compound; symmetry; method; remark; result
Sn2Si; C2/c; DFT-r2SCAN; without spin-orbit coupling; calculated band gap 0.0 eV
TiGe2N4; I-42d; DFT-r2SCAN; -; formation enthalpy -0.5 eV per atom
LiZn2CoMn2O8; P212121; r²SCAN+U; -; "largest local moment 2.61 μ_B; magnetic polarization J 0.00 T; E(lowest non-FM order) − E(FM) -1 meV per magnetic atom"
ZrFeSn2; Cmmm; DFT-r2SCAN; -; formation enthalpy -0.2 eV per atom